Computed values

With r²SCAN+rVV10, we obtain for defect chalcopyrite ZnIn<sub>2</sub>Te<sub>4</sub> a computed least direct gap of 1.37 eV. As measured, it has a smallest direct gap of 1.87 eV (reflectivity).

With HSE06, we obtain for B24C3O2 (Cm) a computed least direct gap of 3.46 eV.

With r2SCAN, we obtain for Sc2O3 (Fddd) (no spin) a computed least direct gap of 4.01 eV. When Sc2O3 (cubic, Ia-3) is measured, the band gap is 6.0 eV.

Calculations on Ca<sub>2</sub>Mg<sub>3</sub>CdNiS<sub>7</sub> (R-3m, #166) with HSE06 yield a computed least direct gap of 2.85 eV.

Calculations on Sr4Y4Mn2Fe3Zr3O24 (Cc) with HSE06 yield a computed least direct gap of 2.49 eV, a density of 5.61 g/cm³ and an energy above competing phases of 61 meV/atom.

Calculations on LiAlH<sub>4</sub> (P2<sub>1</sub>/c, #14) with HSE06 yield a computed least direct gap of 5.46 eV.

With r²SCANh, we obtain for CuAl2O4 (I41/amd) a computed least direct gap of 2.23 eV, a density of 4.66 g/cm³ and an energy above competing phases of 44 meV/atom. As measured, CuAl2O4 (spinel, Fd-3m) has a density of 4.55 g/cm³ (X-ray density).

With HSE06, we obtain for Ca<sub>3</sub>O<sub>2</sub>Br<sub>2</sub> (C2/m, #12) a computed least direct gap of 4.77 eV.

Calculations on MgOs<sub>2</sub>O<sub>6</sub> (C2/m, #12) with r2SCAN yield a computed least direct gap of 0.88 eV.

Calculations on Ag<sub>5</sub>(HF<sub>2</sub>)<sub>2</sub>F<sub>8</sub> (C2/m, #12) with HSE06 yield a computed least direct gap of 2.67 eV.

With HSE06, we obtain for MoAgAsS (P6<sub>3</sub>mc, #186) a computed least direct gap of 1.32 eV.

With r²SCAN+U, we obtain for FeO (Pnma, #62) a computed least direct gap of 0.91 eV.